DFT results

Q: What does B2GP-PLYP-D3(BJ)//ωB97X-D3(BJ) give for the gas-phase ion-pair formation e⁻ + MoPhCl5 → MoCl5⁻ + Ph⁺ + e⁻ (remark: not checked against measurements)?
A: The thermochemical threshold energy at 0 K is 5.36 eV.

Task: estimate the PBE0-D3(BJ)//ωB97X-D3(BJ) result for gaseous RuClBr (name: bromochlororuthenium) (remark: not checked against measurements).
Answer: vertical ionization energy 9.70 eV, adiabatic ionization energy 9.44 eV, vertical electron affinity 2.48 eV, adiabatic electron affinity 2.54 eV and anion vertical detachment energy 2.61 eV

Task: estimate the harmonic transition-state theory on r²SCAN+rVV10//rev-vdW-DF2 result for the reaction Ru(Me-amd)2(CO)2* → Ru(Me-amd)2(CO)* + CO* on Ru/Si-terminated CsCl-type RuSi(110) (Me-amd: N,N'-dimethylacetamidinate) (remark: the same calculation in rev-vdW-DF2 missed its lab check on barriers; no saddle, as the path falls straight to the products).
Answer: log10 of the forward rate constant in s⁻¹ (200 °C) 10.6, log10 of the forward rate constant in s⁻¹ (300 °C) 10.4, log10 of the forward rate constant in s⁻¹ (400 °C) 10.4, log10 of the backward rate constant in s⁻¹ (300 °C, per site at unit coverages) -11.0 and log10 of the reaction probability per collision from the gas (300 °C) -0.1

Q: What does r²SCAN+rVV10 give for a Cl atom (bonded to B) of intact adsorbed BCl3 on pristine (1̄11) facet of m-HfO₂ (coverage 0.76 per nm²)?
A: The bond length Cl-B is 1.80 Å and the height above the adsorbate-free surface's top heavy atom is 2.6 Å.